Calculations on the (010) facet of wolframite NiWO$_4$ with HSE06, as a correction to r²SCAN+U yield a depth of the HSE06 conduction band minimum below the vacuum level of 3.61 eV and an ionisation energy calculated with HSE06 of 7.59 eV.
With HSE06, as a correction to r²SCAN, we obtain for the (001) facet of tetragonal SrO$_2$ (#139) a depth of the HSE06 conduction band minimum below the vacuum level of 1.21 eV and an ionisation energy calculated with HSE06 of 5.89 eV.
Calculations on the (100) facet of tetragonal ordered ZnSe$_{0.5}$S$_{0.5}$ (#115) with HSE06, as a correction to r²SCAN yield a depth of the HSE06 conduction band minimum below the vacuum level of 3.77 eV and a HSE06 ionization potential of the most stable surface of 6.46 eV.
With HSE06, as a correction to r²SCAN, we obtain for the (101) facet of tetragonal Bi$_4$Ti$_3$O$_{12}$ (remark: a learned potential puts a cut that couldn't be used 0.13 J/m² lower; the crystal distorts in a learned potential) a depth of the HSE06 conduction band minimum below the vacuum level of 3.18 eV and a HSE06 ionization potential of the most stable surface of 5.95 eV.
Calculations on the (100) facet of tetragonal Ba$_8$ZrTi$_7$O$_{24}$ (#107) with HSE06, as a correction to r²SCAN yield a depth of the HSE06 conduction band minimum below the vacuum level of 2.14 eV and a HSE06 ionization potential of the most stable surface of 5.48 eV.
Calculations on the (10$\bar{1}$0) facet of hexagonal LaO(NO$_3$) (#190) with HSE06, as a correction to r²SCAN yield a depth of the HSE06 conduction band minimum below the vacuum level of 2.50 eV.
Calculations on the (100) surface of LaLuO3 (Pnma) with HSE06, as a correction to r²SCAN yield a depth of the HSE06 conduction band minimum below the vacuum level of 0.11 eV and an ionisation energy calculated with HSE06 of 6.48 eV.
Calculations on the (001) facet of orthorhombic KLiO (#62) with HSE06, as a correction to r²SCAN yield a depth of the HSE06 conduction band minimum below the vacuum level of -1.32 eV and a HSE06 ionization potential of the most stable surface of 2.79 eV.
Calculations on the (211) surface of La2Zr2O7 (Fd-3m) with HSE06, as a correction to r²SCAN yield a depth of the HSE06 conduction band minimum below the vacuum level of 0.71 eV and an ionisation energy calculated with HSE06 of 6.37 eV.
With HSE06, as a correction to r²SCAN, we obtain for the (100) surface of Sr2ZrSnSi2O10 (P21/c) a depth of the HSE06 conduction band minimum below the vacuum level of 1.59 eV and an ionisation energy calculated with HSE06 of 7.53 eV.
Calculations on the (001) facet of monoclinic GaNbO$_4$ (#12) with HSE06, as a correction to r²SCAN yield a depth of the HSE06 conduction band minimum below the vacuum level of 3.00 eV and an ionisation energy calculated with HSE06 of 8.21 eV.
Calculations on the (011) face of NaYP₂S₆ (P-1, No. 2) with HSE06, as a correction to r²SCAN yield a depth of the HSE06 conduction band minimum below the vacuum level of 2.89 eV and a HSE06 ionization potential of the most stable surface of 6.46 eV.